r2SCAN gives SrVO3F [P21/c] a formation energy of -3.15 eV per atom. r2SCAN predicts that HgAuTe2 [R-3m] has a formation energy of -0.04 eV per atom.